| Formula | Space group | Case | Functional | Remark | Result |
|---|---|---|---|---|---|
| Ca$_2$CN$_2$BrI | Cm | - | PBEsol | - | heat of formation -1.39 eV per atom |
| Be2Zn3CdSe2Te4 | C2 | -2% uniaxial strain along [100] | HSE06 | - | theoretical minimum direct band gap 2.120 eV; E$_{strain}$ 1.606 meV per atom; σ$_{uniaxial}$ (tensile > 0) -0.982 GPa |
| AlZn$_2$Ag$_4$ | I4/mmm | - | HISS+SOC | - | theoretical energy band gap 0.00 eV |
| Ga$_4$Sr | I4/mmm | - | r2SCAN+rVV10 | - | N(E) within ~0.2 eV of E$_F$ 0.183 states/eV per atom |
| wurtzite-derived MoZn$_3$N$_4$ | - | - | PBEsol | - | static dielectric constant κ 14.7 |
| GaZr$_3$ | P6$_3$/mmc | - | PBEsol | - | theoretical energy band gap 0.00 eV |
| Sn$_2$Si$_3$C$_4$Ge | P3m1 | +1% uniaxial strain along [11-20] | OFR2 | - | theoretical energy band gap 0.00 eV |
| Sb$_4$Te$_4$I$_3$Cl | Cm | - | r2SCAN+D3(BJ) | - | electron effective mass m* 0.23 m0 |
| BaCrO3 | Pm-3m | on the lattice of BaMoO3 | r2SCAN+SOC | - | total magnetic moment per atom 0.40 μB per atom |
| CuIr$_2$Ta | I4/mmm | - | BLYP | - | heat of formation -0.48 eV per atom |
| ZnHfTi$_2$ | I4/mmm | - | r2SCAN | - | ρλ perpendicular to the c-axis 18.07 10⁻¹⁶ Ω m²; ρ$_{0λ}$ along c 23.75 10⁻¹⁶ Ω m² |
| Ga$_2$Au$_2$Te$_3$Se | C2 | -2.4% biaxial strain in the (001) plane | PBEsol | - | V/N 27.5 A^3/atom |
| MgZnS2 | Pmc21 | - | r2SCAN | - | theoretical energy band gap 3.31 eV |
| Zn$_3$Mg$_2$S$_3$Te$_2$ | R3m | on the lattice of Cd2Zn3S3Te2 | revPBE0 | - | theoretical minimum direct band gap 1.942 eV |
| antiperovskite Mn$_4$N | Pm-3m | at 12 GPa | MACE-MPA-0 (machine-learned potential) | without LO-TO splitting | highest phonon wavenumber at q = 0 (without LO–TO splitting) 707 cm-1 |
| GeSiC | Cm | - | PBEsol | - | N(E) within ~0.2 eV of E$_F$ 0.173 states/eV per atom |